Calculated properties

monoclinic K2GeBr6 (space group P21/c, no. 14) by HSE06@PBE → calculated direct band gap 2.007 eV